Calculated properties

Q: What does DFT-LDA give for ordered YIn₀.₅Ga₀.₅S₃ (space group P-6m2, no. 187) (at 6 GPa)?
A: The computed band-gap energy is 0.39 eV.